First-principles data

Gd$_{2}$YIrAu$_{2}$In$_{3}$ (space group Amm2) by r2SCAN → states at the Fermi level per eV per atom of its element (In 5p) 0.54
SrCaMg (space group I4mm) by r2SCAN → states at the Fermi level per eV per atom of its element (Sr 4d) 1.38, states at the Fermi level per eV per atom of its element (Ca 3d) 0.98
TiS$_{5}$ (space group Cmcm) by r2SCAN+rVV10 → states at the Fermi level per eV per atom of its element (Ti 3d) 0.002, states at the Fermi level per eV per atom of its element (S 3p) 0.004
CePd5Al2 (space group I4/mmm) by r2SCAN → states at the Fermi level per eV per atom of its element (Ce 5d) 0.26, states at the Fermi level per eV per atom of its element (Ce 4f) 2.37, states at the Fermi level per eV per atom of its element (Pd 4d) 0.14, states at the Fermi level per eV per atom of its element (Al 3p) 0.25
LaCoRuGe2 (space group I-4m2) by r2SCAN → states at the Fermi level per eV per atom of its element (La 5d) 0.80, states at the Fermi level per eV per atom of its element (La 4f) 0.081, states at the Fermi level per eV per atom of its element (Co 3d) 0.66, states at the Fermi level per eV per atom of its element (Ru 4d) 0.53, states at the Fermi level per eV per atom of its element (Ge 4s) 0.031, states at the Fermi level per eV per atom of its element (Ge 4p) 0.24
Ag$_{4}$Zn$_{3}$Ga$_{4}$ (space group Pmmm) by r2SCAN → states at the Fermi level per eV per atom of its element (Ag 4d) 0.053, states at the Fermi level per eV per atom of its element (Zn 3d) 0.008, states at the Fermi level per eV per atom of its element (Ga 4s) 0.091, states at the Fermi level per eV per atom of its element (Ga 4p) 0.34
Hf$_{2}$NbPt (space group P4/mmm) by r2SCAN → states at the Fermi level per eV per atom of its element (Hf 5d) 0.67, states at the Fermi level per eV per atom of its element (Nb 4d) 1.14, states at the Fermi level per eV per atom of its element (Pt 5d) 0.18
Rb3MnSc3Te8 (space group R-3m) by r2SCAN+rVV10 → states at the Fermi level per eV per atom of its element (Mn 3d) 0.32, states at the Fermi level per eV per atom of its element (Sc 3d) 0.070, states at the Fermi level per eV per atom of its element (Te 5s) 0.004, states at the Fermi level per eV per atom of its element (Te 5p) 0.37